KBiSTe (P21/m)
functional: PBEsol
E_f: -0.69 eV per atom

LaFI2, two-dimensional (2D) nanosheet, 2L, parallel, top-layer I over bottom-layer La
functional: TASK
IP: 6.97 eV